Calculated properties

| Crystal | Space group | Theory | Result |
|---|---|---|---|
| Cs4Au2BiSb | Amm2 | r²SCAN+rVV10+SOC | formation energy per atom -0.57 eV atom⁻¹ |
| Sc2SSe2 | Immm | PET-OMat-S+D3(BJ) (machine-learned potential) | V/N 22.2 Å³/atom |